First-principles data

As measured, Se (P3121) has a density of 4.79 g/cm³ (α, blue, hexagonal, 293 K) and a = 4.36, c = 4.96 Å (γ). According to DFT-PBE, trigonal Se has a density of 4.425 g/cm^3, a mean nearest-neighbour (NN) spacing of 2.404 Å, a unit-cell edge length c of 5.048 Å and a mean Se-site bond distance (CN = 2) of 2.404 Å.

At the SevenNet-0+D3(BJ) (machine-learned potential) level, trigonal Sn5S3Se7 in #156 (under biaxial strain of +3% in the (0001) plane, other dimensions fixed) shows a ΔE vs. the undeformed cell of 15.80 meV atom⁻¹ and a mean in-plane stress (negative in compression) of 3.280 GPa.

At the DFT-PBEsol level, orthorhombic Nb2Sn2Pb4O13 in #44 shows a ΔE_f of -1.95 eV atom⁻¹.

According to DFT-PBE, tetragonal Ru2Cu2AsSb in #99 has a D(E) averaged from about 0.2 eV below to about 0.2 eV above E_F of 0.394 states/eV per atom.